{"formula": "[Zr(C₄H₅NO₄)(OH)₂(H₂O)₂] dissolved in water", "case": "pentagonal bipyramidal, singlet, ligand bound by 1 amine N and 2 carboxyl O; ligand, in any protonation state: iminodiacetate", "xc": "B3LYP-D4/C-PCM with no outer waters", "longest Zr–O(H2O) bond [Å]": 2.338}